r²SCAN molecular dynamics predicts that a recoiling O atom in SiO2 (α-quartz structure, bonded to 2 Si, 180-atom cell at 0 K, kicked about 3° off [10-10], 28° from pointing at a bonded neighbour, on a line that passes 0.8 Å from the Si atom 1.4 Å ahead) (remark: this method missed its lab check in oxides) has a threshold displacement energy (for any lasting damage) of 34.2 eV and a threshold displacement energy (for a Frenkel pair, not necessarily of the struck atom) of 37.4 eV.
r²SCAN molecular dynamics gives a recoiling Al atom in AlF3 (α-AlF3 structure, bonded to 6 F, 176-atom cell at 0 K, kicked along [1 -0.81 -0.19 0.09], 38° from pointing at a bonded neighbour, on a line that passes 1.0 Å from the F atom 3.4 Å ahead) (remark: not checked against measurements) a threshold displacement energy (for any lasting damage) of 41.0 eV and a threshold displacement energy (for a Frenkel pair, not necessarily of the struck atom) of 41.0 eV.
r²SCAN molecular dynamics predicts that the Ga primary knock-on atom (PKA) in GaP (#216) (4 P nearest neighbours, 144-atom supercell at 0 K, initial velocity ~3° from [100] and 53° from the vector to one of those neighbours, aimed to miss the P atom 4.2 Å ahead by 1.8 Å) (remark: not checked against measurements) has a threshold displacement energy (for any lasting damage) of 18.0 eV and a threshold displacement energy (for a Frenkel pair, not necessarily of the struck atom) of 18.0 eV.
r²SCAN molecular dynamics predicts that a recoiling Si atom in Si2N2O (sinoite structure, axes c < b < a, bonded to 3 N and 1 O, 200-atom cell at 0 K, kicked along [-1 -0.34 0.94], 36° from pointing at a bonded neighbour, on a line that passes 0.9 Å from the N atom 3.8 Å ahead) (remark: this method missed its lab check in oxides) has a threshold displacement energy (for any lasting damage) of 31.1 eV and a threshold displacement energy (for a Frenkel pair, not necessarily of the struck atom) of 31.1 eV.